Task: estimate the MS-B86bl result for the Ag$_{\mathrm{Ge}}$ defect in rhombohedral GeHfO$_{3}$ [R3m] (1/7 substitution).
Answer: calculated widest gap near the Fermi level 3.240 eV and calculated gap between filled and empty levels 0.000 eV

Task: estimate the r²SCAN+SOC result for a (0001)-oriented surface of rhombohedral InAu$_{3}$Sn$_{3}$ [R$\bar{3}$] (film 11.9 angstroms in thickness).
Answer: work function 4.41 eV

Q: What does DFT (PBEsol) give for a (10$\bar{1}$0)-oriented film of MgNi$_{2}$In (film thickness ~11 Å, plane indexed on the ordered lattice)?
A: The work function is 4.54 eV.

Task: estimate the r²SCAN+SOC result for a (110)-oriented surface of tetragonal Sc$_{2}$RuPd [P4/mmm] (film 9.1 angstroms in thickness).
Answer: calculated band gap 0.00 eV

Task: estimate the DFT (r2SCAN) result for the Cu$_{\mathrm{Au}}$ defect in tetragonal Co$_{2}$AuS$_{4}$ [I4$_{1}$/amd] (1/4 substitution).
Answer: density of states within about 0.4 eV of the Fermi level 0.433 states/eV per atom

Q: What does DFT (r2SCAN) give for the (001) surface of BaSr2Pd [Cmcm] (15.5 Å film)?
A: The work function is 2.46 eV.

Q: What does PET-OMat-S (machine-learned potential) give for orthorhombic Ca$_{3}$Al$_{2}$Si$_{2}$ [Immm]?
A: The energy of formation is -0.43 eV/atom.

Q: What does hybrid DFT (HSE06) give for cubic Ba$_{3}$GeO$_{5}$ [P$\bar{4}$3m]?
A: The calculated widest gap near the Fermi level is 3.863 eV and the calculated gap between filled and empty levels is 3.863 eV.

Task: estimate the MACE-MPA-0 (machine-learned potential) result for rhombohedral Pt$_{6}$In$_{8}$Si [R$\bar{3}$].
Answer: energy of formation -0.48 eV/atom

Task: estimate the HSE12s result for the (110) surface of ScAgZn2 [Fm-3m] (9.0 Å film).
Answer: calculated band gap 0.00 eV

Task: estimate the DFT (r2SCAN) result for the In$_{\mathrm{Zr}}$ defect in monoclinic Pb$_{3}$Zr$_{2}$TiO$_{9}$ [Cm] (1/6 substitution).
Answer: lattice constant a 5.721 Å, lattice constant b 17.17 Å, lattice constant c 4.306 Å, mean distance from the doped site to its 6 nearest neighbours 2.172 Å and change in volume per atom 0.510 %

Q: What does hybrid DFT (HSE06) give for the neutral V$_{\mathrm{Ga}}$ defect (14-fold site) in tetragonal YCo$_{4}$Ga$_{8}$ [I4/mmm] (26-atom simulation cell)?
A: The density of states within about 0.4 eV of the Fermi level is 0.377 states/eV per atom.

Task: estimate the DFT (r2SCAN) result for rhombohedral ZrTa$_{3}$C$_{4}$ [R$\bar{3}$m].
Answer: density of states within about 0.4 eV of the Fermi level 0.282 states/eV per atom

Task: estimate the hybrid DFT (HSE06) result for a (100)-oriented surface of orthorhombic Zn$_{2}$TaN$_{3}$ [Cmc2$_{1}$] (film 9.7 angstroms in thickness).
Answer: calculated smallest direct gap 3.759 eV

Q: What does DFT (r2SCAN) give for Ba2Zr3O8 [C2/m] (remark: doubtful)?
A: The hole mass (harmonic mean over directions) is 2.861 m_e.

Task: estimate the DFT (r2SCAN) result for a (110)-oriented surface of tetragonal Ca$_{2}$PdIn [P4/mmm] (film 9.9 angstroms in thickness).
Answer: work function 3.03 eV

Q: What does DFT (PBEsol) give for triclinic Co$_{4}$Sb$_{4}$TeS$_{3}$ [P1]?
A: The energy of formation is -0.37 eV/atom.

Task: estimate the SOGGA11 result for orthorhombic Mg$_{2}$Cd$_{2}$S$_{3}$Se [Pmmm].
Answer: volume 19.9 Å³/atom

Q: What does DFT-LDA give for the neutral V$_{\mathrm{Sc}}$ defect (next to 1 S and 5 Se) in monoclinic Sc$_{4}$SSe$_{5}$ [C2/m] (30-atom simulation cell)?
A: The density of states within about 0.4 eV of the Fermi level is 0.156 states/eV per atom.

Task: estimate the DFT (r2SCAN) result for monoclinic BeZnCd$_{4}$Te$_{6}$ [Cm].
Answer: energy of formation -0.53 eV/atom

Task: estimate the mBEEF result for Sc substituting for Ti in Zr3TiWSi3 [P-6c2] (1 in 4).
Answer: density of states within about 0.4 eV of the Fermi level 0.565 states/eV per atom

Q: What does DFT (PBEsol) give for the C$_{\mathrm{S}}$ defect (site 1 of 2) in 4H-ZnS (1/16 substitution) (remark: doubtful)?
A: The substitution energy is 6.05 eV.

Q: What does PET-OMAD-S (machine-learned potential) give for the neutral V$_{\mathrm{Au}}$ defect (site 1 of 5) in orthorhombic BaCaAu$_{10}$ [Pmmm] (24-atom host supercell, chemical potentials taken from the elemental phases)?
A: The defect formation energy is 0.69 eV.

Q: What does MS-PBEl give for the neutral Ir$_{\mathrm{Al}}$ defect in cubic V$_{6}$IrAl [Pm$\bar{3}$] (32-atom host supercell, chemical potentials taken from the elemental phases) (remark: doubtful: it includes the strain energy of another functional's geometry)?
A: The defect formation energy is -1.34 eV.

Q: What does hybrid DFT (HSE06) give for a (100)-oriented surface of tetragonal CaAgCuSi$_{2}$ [I$\bar{4}$m2] (film 8.2 angstroms in thickness)?
A: The calculated band gap is 0.00 eV.

Task: estimate the HISS result for SrNi2P2 [I4/mmm].
Answer: density of states within about 0.2 eV of the Fermi level 0.425 states/eV per atom

Q: What does optB88-vdW give for the neutral V$_{\mathrm{C}}$ defect in hexagonal Zr$_{2}$AuC [P6$_{3}$/mmc] (32-atom simulation cell)?
A: The density of states within about 0.4 eV of the Fermi level is 0.726 states/eV per atom.

Task: estimate the DFT (r2SCAN) result for a (100)-oriented surface of tetragonal LaTiAlGe$_{2}$ [I$\bar{4}$m2] (film 10.2 angstroms in thickness).
Answer: mean distance to the nearest neighbour 2.681 Å, distance between the film's outermost nuclei 8.559 Å and shortest distance between two atoms 2.491 Å

Task: estimate the HSE12s result for the (110) surface plane of triclinic Cs2H2S4Th [#2] (13.1-Å-thick slab).
Answer: ionization energy 5.46 eV

Task: estimate the hybrid DFT (HSE06) result for Al substituting for Hg (site 1 of 3) in MgHg3Zn2Te6 [P3m1] (1 in 9) (remark: doubtful: it includes the strain energy of another functional's geometry).
Answer: substitution energy 0.17 eV

Task: estimate the DFT (PBEsol) result for Ga3PAs2 [C2221].
Answer: volume 21.8 Å³/atom

Task: estimate the DFT (r2SCAN) result for the neutral O$_{\mathrm{i}}$ defect in tetragonal Y$_{3}$Zn$_{2}$Ga [P4/mmm] (24-atom simulation cell).
Answer: largest shift of a host atom 0.340 Å